Computed values

Compound  Case  Method  Remark  Solute segregation energy from its most stable site in bulk Cu to the most favourable segregation site (negative for exothermic segregation) [eV]
C solute at the Cu Σ5(310)[001] STGB (fcc)  boundary loaded with 1.24 solute atoms per nm²  PBEsol  the same calculation in r2SCAN missed its lab check  -0.95